Simulation summary

With PET-OMat-S (machine-learned potential), we obtain for Ru2Cu4Al5In3 [C2] an incompressibility of 104 GPa. With DFT-r2SCAN, we obtain for Ga5AlSb3As3 [P3m1] an incompressibility of 60 GPa. Calculations on K4NiPtSe4 [Cm] with SevenNet-l3i5 (machine-learned potential) yield an incompressibility of 28 GPa. With DFT-r2SCAN, we obtain for SrCr2O5 [P21/m] an incompressibility of 75 GPa. Calculations on Mn3Cu2Ag3 [Immm] with PET-OMat-S (machine-learned potential) yield an incompressibility of 100 GPa. With DFT-r2SCAN, we obtain for MgMnCuPt [F-43m] (remark: not the ground state) an incompressibility of 119 GPa. Calculations on Co7Pd2 [P-62m] with DFT-PBEsol yield an incompressibility of 218 GPa. With DFT-r2SCAN, we obtain for Sc5Co4In [P4/mmm] an incompressibility of 92 GPa. With PET-OMat-S+D3(BJ) (machine-learned potential), we obtain for AgLiIn2Te4 [I-4] an incompressibility of 33 GPa. Calculations on Li2TiBr6 [P-31m] with MACE-MPA-0+D3(BJ) (machine-learned potential) yield an incompressibility of 18 GPa. With PET-OMAD-S (machine-learned potential), we obtain for Al4As3Sb [P-4m2] an incompressibility of 61 GPa. Calculations on V6AlSn [P3] with PET-MAD-S 1.6 (machine-learned potential) yield an incompressibility of 155 GPa. Calculations on Ti3TaAl2N2 [P-3m1] (P-3m1 configuration, 17% heteroatomic pairs) with PET-OMat-S (machine-learned potential) yield an incompressibility of 157 GPa. Calculations on Hg2GeTe4 [I-4] with MACE-MPA-0 (machine-learned potential) yield an incompressibility of 20 GPa. With DFT-PBEsol, we obtain for CoZn [Pmmn] (remark: doubtful) an incompressibility of 152 GPa. Calculations on SrPtP6 [C2/m] with PET-OMat-S (machine-learned potential) yield an incompressibility of 44 GPa. Calculations on Ti2PSn [P63/mmc] with vdW-DF2 yield an incompressibility of 86 GPa. With rVV10, we obtain for HfTaS2Se2 [P-3m1] an incompressibility of 41 GPa. With SOGGA, we obtain for Pb2LaTaO6 [R-3] an incompressibility of 106 GPa. With DFT-PBEsol, we obtain for GaTlF6 [R-3] an incompressibility of 28 GPa. With DFT-HSE06, we obtain for Ba2GaAgO4 [P4/mmm] (fixed Ba2ScAgO4 cell) an incompressibility of 62 GPa. With DFT-PBEsol, we obtain for Nb8CuNi3 [C2/m] an incompressibility of 193 GPa. With MACE-MPA-0 (machine-learned potential), we obtain for Ba4Ni [Pm-3m] an incompressibility of 14 GPa. With DFT-HSE06, we obtain for SrGeCl6 [Fm-3m] an incompressibility of 24 GPa.